## ordered Hf₀.₅Zr₀.₅S₂ (P3̄m1, no. 164)
r²SCAN+rVV10 results
theoretical bandgap energy: 1.19 eV